Simulation summary

- Al4FeMn (001) surface (space group P4/mmm), terminated by Al over Mn: r2SCAN meta-GGA E_vac − EF 4.17 eV
- hexagonal ReB2 (10-11) surface, terminated by B over Re: r2SCAN meta-GGA E_vac − EF 4.89 eV
- Th3P4-type La3Te4 (110) surface, terminated by a half layer of Te over La: r²SCAN+rVV10 E_vac − EF 3.63 eV
- Fe17Y2C3 (11-20) surface (space group R-3m), terminated by Y2Fe5C over 2 Fe: r2SCAN meta-GGA E_vac − EF 3.66 eV